Calculated properties

Formula; System; Method; Remark; Reaction energy of the ligand's uptake [eV]
α-AlF3(01-12) at the pentacoordinated surface site; reaction Al* + CO(g) → Al(CO)* at a top Al atom (originally bonded to 5 F), 1.92 nm² surface cell; r2SCAN+rVV10; not checked against measurements; -1.01
fluorinated (0001)-oriented alpha-phase Al2O3, fluorine areal density 10.2×10¹⁴ cm⁻²; reaction AlCl* + F* + SiCl4(g) → AlCl2* + SiFCl3(g) at a top Al atom (originally bonded to 3 F and 3 O), after surface restructuring, in a cell of 1.37 nm²; ωB97M-V//r2SCAN+rVV10; "not checked against measurements; a state may be metastable; the starting site has a lower form; the surface has many rebuilt forms, and lower ones may exist"; -0.11
a-HfO2 with 6.7 F/nm²; reaction HfCl* + F* + HCl(g) → HfCl2* + HF(g) at a top Hf atom (originally bonded to 5 F and 1 O), 1.19 nm² surface cell; rev-vdW-DF2//r2SCAN+rVV10; "not checked against measurements; a state may be metastable; one patch of a glass that a learned potential made; the surface is metastable, as it has a lower form"; 0.26
HfF4(100) with one added HfF4 unit; reaction Hf(CH3)* + F* + CH4(g) → Hf(CH3)2* + HF(g) at the added Hf atom (originally bonded to 6 F), 1.52 nm² surface cell; r2SCAN+rVV10; not checked against measurements; 2.46
bare (010) surface of β-Ga2O3; reaction Ga* + CH3SH(g) → Ga(SCH3)* + H* (on O) at a top Ga atom (originally bonded to 3 O), 1.37 nm² surface cell; r2SCAN+rVV10; "not checked against measurements; the surface is metastable, as it has a lower form"; -3.32
LaF3(0001); reaction La(NMe2)2* + F* + HNMe2(g) → La(NMe2)3* + HF(g) at a top La atom (originally bonded to 9 F), 1.33 nm² cell; HSE06-D3(BJ)//r2SCAN+rVV10; "not checked against measurements; a state may be metastable"; 2.06
amorphous AlOF model; reaction Al* + F* + Ga(NMe2)3(g) → Al(NMe2)* + GaF(NMe2)2(g) at a top Al atom (originally bonded to 4 F and 2 O), after surface restructuring, in a cell of 1.39 nm²; RPBE//r2SCAN+rVV10; "not checked against measurements; one site of one small amorphous model"; 0.45
bare monoclinic HfO2(-111); reaction Hf(CF3COO)3* + CF3COOH(g) → Hf(CF3COO)4* + H* (on O) at a top Hf atom (originally bonded to 6 O), 1.31 nm² cell; r2SCAN+rVV10; "not checked against measurements; a state may be metastable"; -1.17
GaF3(01-12) with one added GaF3 unit; reaction Ga(acac)2* + F* + Hacac(g) → Ga(acac)3* + HF(g) at the added Ga atom (originally bonded to 6 F), 2.01 nm² cell; rev-vdW-DF2//r2SCAN+rVV10; "not checked against measurements; a state may be metastable; crowded by its periodic images"; 0.65
β-phase ZrF4(100) with a single added ZrF4 unit; reaction Zr(NMe2)* + F* + HNMe2(g) → Zr(NMe2)2* + HF(g) at the added Zr atom (originally bonded to 6 F), 1.54 nm² surface cell; RPBE//r2SCAN+rVV10; "not checked against measurements; a state may be metastable"; 1.42
clean (10-10) facet of wurtzite-structure ZnO; reaction Zn(dmae)* + Hdmae(g) → Zn(dmae)2* + H* (on O) (dmae = 2-dimethylaminoethoxide) at a top Zn atom (originally bonded to 3 O), 1.34 nm² surface cell; rev-vdW-DF2//r2SCAN+rVV10; "not checked against measurements; crowded by its periodic images"; -2.22